First-principles data

| formula | symmetry | functional | remark | mixing energy relative to Sc2O3 and In2O3 in the Pnma structure [meV/atom] |
|---|---|---|---|---|
| In3ScO6 | Pmn21, #31 | r²SCAN | doubtful: the cell and its end members may not have kept one structure | 0.247 |